formula; symmetry; functional; electron work function [eV]
orthorhombic In2P3N7 (100); Cmc2_1; r²SCAN; 6.17